Computed values

Q: What does HSE06@PBE give for the (001) surface of Ag4WO4 (I4/mmm) (4.8 Å film)?
A: The calculated band gap is 2.93 eV.

Task: estimate the r2SCAN+SOC result for an atomically thin sheet of monoclinic NbS3SeSn (Cm) (1-layer slab).
Answer: work function Φ 5.58 eV

Task: estimate the rev-vdW-DF2 result for an atomically thin sheet of monoclinic Ge2SSe (Pm) (2 monolayers).
Answer: hole conductivity effective mass (directional harmonic mean) 0.321 m₀

Q: What does DFT-LDA give for tetragonal AgKO (I4/mmm)?
A: The formation energy from the elements is -0.91 eV/atom.

Q: What does MACE-MPA-0 (machine-learned potential) give for monoclinic HfO4Sn(010) (P2_1/m) (d_slab = 5.2 Å)?
A: The surface formation energy is 1.51 J/m^2.

Task: estimate the r2SCAN meta-GGA result for the (101) surface of RhPb2 (I4/mcm) (11.0 Å film).
Answer: mean density of states in a window of roughly ±0.2 eV centred on EF 0.591 states/eV per atom

Q: What does DFT-LDA give for a substitutional Bi impurity at the Se site (BiSe) in monoclinic S2Se2SnZr (P2/m) (on 1 of 8 sublattice sites) (remark: doubtful: it includes the strain energy of another functional's geometry)?
A: The substitution energy E_sub is 1.12 eV.

Task: estimate the PBE+D3(BJ) result for an atomically thin sheet of monoclinic Hf2Se6Zr (C2/m) (1-layer slab).
Answer: cleavage energy Ecl 0.43 J/m^2

Task: estimate the vdW-DF-C09 result for orthorhombic Mo2ReS8W (Pmm2).
Answer: mean density of states in a window of roughly ±0.4 eV centred on EF 0.235 states/eV per atom

Task: estimate the PBE+D3(BJ) result for an atomically thin sheet of rhombohedral BiScSe2Te (R3m) (2 monolayers).
Answer: cleavage energy Ecl 0.53 J/m^2

Task: estimate the GGA-PBE result for orthorhombic GeNi2SiTi2 (Pmn2_1).
Answer: formation energy from the elements -0.75 eV/atom

As measured, Al0.5In0.5N (alloy, wurtzite, P63mc) has an optical gap of 2.56 eV (film, sputtered on sapphire, degenerate n-type 10^20-10^21 cm-3, Burstein-Moss shifted).
Q: What does HSE06@PBE give for rhombohedral AlInN2(11-20) (R3m) (d_slab = 5.0 Å)?
A: The calculated minimum direct energy gap is 1.708 eV.

Task: estimate the DFT-LDA result for a neutral vacancy on the Se sublattice (VSe) (site 1 of 3) in monoclinic As2Se3 (C2/m) (supercell of 30 atoms, under arsenic-rich conditions) (remark: doubtful: it includes the strain energy of another functional's geometry).
Answer: formation energy E_f 1.44 eV

When PbTe (cubic, Fm-3m) is measured, the electron affinity is 4.6 eV (298 K).
Task: estimate the GGA-PBE result for cubic PbTe(110) (Fm-3m) (d_slab = 9.0 Å).
Answer: conduction band minimum below the vacuum level 3.83 eV

Task: estimate the r2SCAN+rVV10 result for hexagonal AlInO3(10-10) (P6_3/mmc) (d_slab = 8.5 Å).
Answer: surface formation energy 1.34 J/m^2

Q: What does r2SCAN meta-GGA give for P substituting for Se in MgSe2 (P63/mmc) (1 in 16)?
A: The mean density of states in a window of roughly ±0.4 eV centred on EF is 0.211 states/eV per atom.

Task: estimate the WC result for CaZn2AsSb (P3m1).
Answer: mean density of states in a window of roughly ±0.4 eV centred on EF 0.042 states/eV per atom

Q: What does r2SCAN meta-GGA give for monoclinic AlGaO3(100) (d_slab = 17.9 Å)?
A: The ionization potential is 7.36 eV.

Task: estimate the r2SCAN meta-GGA result for monoclinic HfN8Zr7 (C2/m).
Answer: formation energy from the elements -1.99 eV/atom

Task: estimate the r2SCAN meta-GGA result for a substitutional Si impurity at the Ga site (SiGa) in rhombohedral GaInSe3 (R32) (on 1 of 6 sublattice sites).
Answer: a 6.731 angstrom, c lattice constant 18.13 angstrom, mean dopant–neighbour distance over the 6 closest atoms 2.557 angstrom and lattice volume change on a per-atom basis 0.095 %

Q: What does GGA-PBEsol give for the (110) surface of AlTaO4 (I41md) (4.6 Å film)?
A: The conduction band minimum below the vacuum level is 4.09 eV.

Q: What does DFT-LDA give for orthorhombic BrCsI5RbSi(010) (Imm2) (d_slab = 11.9 Å) (remark: doubtful: it includes the strain energy of another functional's geometry)?
A: The surface formation energy is 0.15 J/m^2.

Q: What does DFT-LDA give for tetragonal Sb2V(101) (I4/mcm) (d_slab = 6.3 Å)?
A: The mean density of states in a window of roughly ±0.2 eV centred on EF is 0.774 states/eV per atom, the DOS spin polarization near EF is 17.46 % and the largest local spin magnetic moment μ_spin is 1.534 μB.

Task: estimate the r2SCAN meta-GGA result for orthorhombic BiIn2Ni6Sb (Pmm2).
Answer: mean density of states in a window of roughly ±0.4 eV centred on EF 0.551 states/eV per atom